* WTa3Si2Ge2 (Pm): r²SCAN mean distance from the Ta site to its 12 nearest neighbours 2.883 Å